Calculated properties

tetragonal Al7P2As2Sb3 in I-4m2 by r2SCAN → harmonic mean of the directional hole effective masses 0.265 m_e